Computed values

r²SCAN predicts that Cd2S2SnTe in P3m1 has a volume of 31 Å³/atom.